DFT results

## MgRh2NiN (space group P4/mmm, no. 123), V_Ni (q = 0) defect, supercell size: 30 atoms
HSE results
D(E) averaged from about 0.4 eV below to about 0.4 eV above EF: 0.415 states/eV per atom